DFT results

## Ti3Ni3GeSi2 (Imm2)
SevenNet-0 (machine-learned potential) results
volume: 14.7 Å^3/atom